junction between Ge$_{0.96875}$Si$_{0.03125}$ and Ge$_{0.1875}$Si$_{0.8125}$, coherently strained to (001)-oriented Si
functional: HSE06+SOC
conduction band offset ΔE$_c$ (positive if lower in the first layer): -0.320 eV
valence band offset ΔE$_v$ (positive if lower in the second layer): 0.818 eV
theoretical bandgap of the first layer: 0.483 eV
theoretical bandgap of the second layer: 0.980 eV

BiTeI/WSi$_2$N$_4$ vdW heterojunction
functional: r2SCAN+rVV10
binding energy E$_b$: 14.3 meV/Å²
interlayer spacing: 3.51 Å
interfacial dipole step ΔV: 0.0834 eV

Pnna GeAsSe(001) on F-43m AlSb(110)
functional: r2SCAN+rVV10
work of interfacial separation: 0.178 J m-2
shortest interfacial contact distance: 2.64 Å
interface dipole barrier: -0.210 eV

tetragonal La$_2$Pd$_2$O$_5$(100) with an α-W(110) overlayer
functional: r2SCAN+rVV10
shortest interfacial contact distance: 2.13 Å
interface dipole barrier: 1.87 eV

orthorhombic AlO$_2$H(100) with a pyrite-type PdAs$_2$(100) overlayer
functional: r2SCAN+rVV10
shortest interfacial contact distance: 2.73 Å
interface dipole barrier: 0.225 eV

Amm2 BaTiO3(010) on P213 RuSi(110)
functional: r2SCAN+rVV10
work of interfacial separation: 1.77 J m-2
shortest interfacial contact distance: 1.66 Å
interface dipole barrier: -1.44 eV

CdI$_2$/Bi$_2$Te$_3$ vdW heterojunction
functional: r2SCAN+rVV10
binding energy E$_b$: 10.9 meV/Å²
interlayer spacing: 3.74 Å
interfacial dipole step ΔV: -0.0725 eV

ML WS$_2$/Ca$_2$N
functional: r2SCAN+rVV10
unrelaxed W$_{sep}$: 1.40 J m-2
interfacial spacing: 2.59 Å
work function Φ of the contact: 3.57 eV
vacuum-level shift ΔE$_{vac}$ upon sheet adsorption: 0.817 eV

ML TiS$_3$/Cd(0001)
functional: r2SCAN+rVV10
unrelaxed W$_{sep}$: 0.591 J m-2
interfacial spacing: 3.09 Å
work function Φ of the contact: 3.89 eV
vacuum-level shift ΔE$_{vac}$ upon sheet adsorption: 1.03 eV

Fm-3m Pt(100) on P-3m1 La2O2Se(01-11)
functional: r2SCAN+rVV10
shortest interfacial contact distance: 2.10 Å
interface dipole barrier: 1.92 eV

PtTeSe/Sb$_2$Te$_3$ vdW heterojunction
functional: HSE06 with r2SCAN's spin-orbit shift
theoretical bandgap of the bottom layer: 0.718 eV
theoretical bandgap of the top layer: 1.13 eV

F-43m BAs(110) on Pm-3m Ca3BiN(100), fit 2
functional: r2SCAN+rVV10 with HSE06 band edges
valence band offset ΔE$_v$ (positive if lower in the substrate): -0.991 eV
conduction band offset ΔE$_c$ (positive if lower in the substrate): 0.0554 eV